rhombohedral CmAuAl$_{4}$Ge$_{2}$ (R-3m, #166) | DFT (r2SCAN) | R(450 nm) 48 % | R(550 nm) 49 % | R(633 nm) 48 % | R(650 nm) 48 %
orthorhombic B2 Co1 Cr2 (Cmmm, #65) | DFT (r2SCAN) | R(450 nm) 51 % | R(550 nm) 53 % | R(633 nm) 53 % | R(650 nm) 53 %
RuB2 (Pmmn) | DFT (r2SCAN) | R(450 nm) 35 % | R(550 nm) 46 % | R(633 nm) 48 % | R(650 nm) 49 %
orthorhombic Cu4 Ga4 La3 (Immm, #71) | DFT (r2SCAN) | R(450 nm) 46 % | R(550 nm) 50 % | R(633 nm) 56 % | R(650 nm) 59 %
Ti2IrZn (P4/mmm) | DFT (r2SCAN) | R(450 nm) 46 % | R(550 nm) 57 % | R(633 nm) 56 % | R(650 nm) 56 %
BaMg4Ag2 (P42/mnm) | DFT (r2SCAN) | R(450 nm) 73 % | R(550 nm) 73 % | R(633 nm) 69 % | R(650 nm) 69 %
tetragonal Am1 O4 Sr1 V1 (I4mm, #107) | r2SCAN+U | R(450 nm) 14 % | R(550 nm) 9 % | R(633 nm) 5 % | R(650 nm) 5 %
orthorhombic Ge2 In3 Ni5 (Cmcm, #63) | DFT (r2SCAN) | R(450 nm) 42 % | R(550 nm) 45 % | R(633 nm) 51 % | R(650 nm) 51 %
hexagonal Au3 Pd2 Y3 (P-62m, #189) | DFT (r2SCAN) | R(450 nm) 46 % | R(550 nm) 42 % | R(633 nm) 54 % | R(650 nm) 55 %
monoclinic Mg1 Pd1 Zn6 (C2/m, #12) | DFT (r2SCAN) | R(450 nm) 73 % | R(550 nm) 72 % | R(633 nm) 70 % | R(650 nm) 70 %
Mo2RuB2 (Pnnm) | DFT (r2SCAN) | R(450 nm) 56 % | R(550 nm) 59 % | R(633 nm) 64 % | R(650 nm) 65 %
orthorhombic In1 Sr1 Zn2 (Pmma, #51) | DFT (r2SCAN) | R(450 nm) 63 % | R(550 nm) 64 % | R(633 nm) 63 % | R(650 nm) 63 %
Sc2RhIr (Fm-3m) | DFT (r2SCAN) | R(450 nm) 31 % | R(550 nm) 49 % | R(633 nm) 64 % | R(650 nm) 66 %
orthorhombic Ca1 In1 N1 Sr1 (Cmcm, #63) | DFT (r2SCAN) | R(450 nm) 41 % | R(550 nm) 39 % | R(633 nm) 36 % | R(650 nm) 37 %
hexagonal Al3 Ge2 Pt1 Sr3 (P-62m, #189) | DFT (r2SCAN) | R(450 nm) 46 % | R(550 nm) 54 % | R(633 nm) 53 % | R(650 nm) 53 %
La8Bi3AsTe4 (R-3m) | r2SCAN+rVV10 | R(450 nm) 34 % | R(550 nm) 31 % | R(633 nm) 29 % | R(650 nm) 28 %
epsilon-TaN (P-62m, #189) | DFT (r2SCAN) | R(450 nm) 44 % | R(550 nm) 41 % | R(633 nm) 43 % | R(650 nm) 44 %
rhombohedral Nb2 Ni6 Ta5 (R-3m, #166) | DFT (r2SCAN) | R(450 nm) 57 % | R(550 nm) 55 % | R(633 nm) 59 % | R(650 nm) 60 %
hexagonal Bi1 In15 (P-6m2, #187) | DFT (r2SCAN) | R(450 nm) 91 % | R(550 nm) 91 % | R(633 nm) 91 % | R(650 nm) 91 %
monoclinic Hf1 Ni1 Si2 Zr1 (C2/m, #12) | DFT (r2SCAN) | R(450 nm) 44 % | R(550 nm) 48 % | R(633 nm) 53 % | R(650 nm) 53 %
tetragonal Au2 Mg1 Sb1 (P4/mmm, #123) | DFT (r2SCAN) | R(450 nm) 66 % | R(550 nm) 61 % | R(633 nm) 57 % | R(650 nm) 57 %
tetragonal Fe6 Ir1 Rh1 (P4/mmm, #123) | DFT (r2SCAN) | R(450 nm) 50 % | R(550 nm) 59 % | R(633 nm) 61 % | R(650 nm) 61 %
CaAl2Ge2 (P63/mmc) | DFT (r2SCAN) | R(450 nm) 51 % | R(550 nm) 45 % | R(633 nm) 43 % | R(650 nm) 42 %
tetragonal Ni2 Sc3 Zn1 (P4/mmm, #123) | DFT (r2SCAN) | R(450 nm) 37 % | R(550 nm) 34 % | R(633 nm) 37 % | R(650 nm) 39 %